Calculated properties

KMoOsO₆ in P3̄1c by PBEsol (remark: doubtful) → energy relative to the P312 order -0.085 meV/atom
PdCu₄Ag in F4̄3m by PBEsol → density of states within about 0.2 eV of the Fermi level 0.410 states/eV per atom